Computed values

compound; symmetry; system; functional; remark; result
gold deposited at 0.0014 monolayers per second on the (100) surface of palladium held at 273 K and −2% strain; -; -; VASP (PBE); -; "terrace diffusion barrier 0.552 eV; step-down diffusion barrier 0.488 eV; log₁₀ of the island number density in cm⁻² 12.49; proportion of seed left uncovered after 1 monolayers 3.66 %; atoms embedded in the seed layer by exchange 0.0 %"
K2O3Th; C2/m; -; r2SCAN; -; V/N 18.6 Å³ per atom
β-NOTa; -; -; r2SCAN+rVV10; -; ΔHf -2.24 eV/atom
clinopyroxene CaMgO6Si2; -; -; r2SCAN; -; net magnetic moment μ 0.00 Bohr magnetons per atom
BAs:Be ([Be] = 10^20.4 cm⁻³, growth temperature 725 °C, anion share 0.6); -; -; VASP (PBEsol); -; "log10 of the hole concentration in cm⁻³ 20.40; acceptor level measured from the valence-band edge 0.0454 eV; log10 of the compensating charge density in e/cm³ 13.09; dopant chemical potential relative to saturation 0.421 eV"
In2MgPd2Sn(0001); R3m; -; RPBE; -; "H adsorption energy (RPBE) 0.14 eV; ΔE_ads(CO) at the RPBE level -0.37 eV; RPBE-calculated ΔE_ads(H) − ΔE_ads(CO) 0.51 eV"
Sc5CO4; I4/m; (310) surface; r2SCAN; -; WF 2.22 eV
BaCaSiS4; Pnma; -; an estimate of Eu²⁺'s light (r2SCAN+U ΔSCF and a learned potential's force constants, scaled to measurement); -; estimated Eu²⁺ 5d–4f emission energy 2.32 eV
Ca3Pt; Pnma; -; r2SCAN; -; "ρ_calc 4.31 g/cm³; energy relative to competing phases 5 meV/atom; E_coh per atom 3.62 eV/atom; DOS at the Fermi level 0.56 per eV per atom"
SiGeO4 cancrinite framework with 12 CF2 units in bridging positions; -; -; r2SCAN-D4; -; "energy released on binding H2O 35.9 kJ mol⁻¹; mass density (ρ) 2.64 g/cm³"
Ir(111)-supported Pd3Au; -; -; VASP (RPBE); -; "centre of gravity of the d band -2.02 eV; lowest ΔE for place exchange with the second layer 0.99 eV; OH adsorption energy relative to the scaling line 0.12 eV; oxygen reduction overvoltage 0.579 V"
CuZn with 2.4% Be substituted for Zn; -; -; PBE; -; "antiphase boundary energy on the slip plane 110 mJ/m²; antiphase boundary energy γ_APB in the cross-slip plane 92 mJ/m²; solute-induced change in lattice parameter -0.345 %; energy change upon site exchange 0.48 eV"
CuNb3Ru2Sn3(101); Imm2; -; r2SCAN; may be polar; surface energy γ 1.84 J m⁻²
B3Ba4N6Na; Im-3m; -; r2SCAN; -; ΔHf -1.18 eV/atom
IO6Sb; P312; -; r2SCAN+rVV10; -; computed bandgap 2.75 eV
SiGe/Si heterostructure containing Al–P pairs (Si strain +1.5%); -; -; VASP (PBE); positive if it keeps its carrier in the second material; "valence band edge offset 0.355 eV; CB offset -0.360 eV"